Computed values

[hybrid DFT (HSE06)] magnesium osmium sulfide (Mg₁₉OsS₂₀) (space group Pmmm): theoretical fundamental gap including spin–orbit effects = 1.72 eV
[r2SCANh] Cu16ZnGa6ZrB8S32 (space group C2): theoretical fundamental gap including spin–orbit effects = 1.66 eV, volumetric mass density = 4.27 g/cc, decomposition energy (negative if stable) = 26 meV atom⁻¹
[r2SCAN+U] Mn₁₁As₂O₁₆ (space group C2/m): theoretical fundamental gap including spin–orbit effects = 1.10 eV
[hybrid DFT (HSE06)] copper vanadium molybdenum oxide (CuV₁₃Mo₁₄O₇₇) (space group P1): theoretical fundamental gap including spin–orbit effects = 1.95 eV